wurtzite gallium(III) nitride, substitutional indium impurity at the gallium site complexed with a substitutional magnesium impurity at the gallium site, charge -1, Cs symmetry, local vibrational mode: the 2nd highest of 3, in a phonon gap / r2SCAN / share of the mode's kinetic energy (on the defect's Mg): 0.43 / share of the mode's kinetic energy (on a nearby Ga, the highest in share of 5 such): 0.08 / share of the mode's kinetic energy (on a nearby Ga, the 2nd highest in share of 5 such): 0.07 / share of the mode's kinetic energy (on a nearby Ga, the 3rd highest in share of 5 such): 0.07 / share of the mode's kinetic energy (on a nearby Ga, the 4th highest in share of 5 such): 0.06 / share of the mode's kinetic energy (on an N 2.04 Å from the defect's Mg): 0.04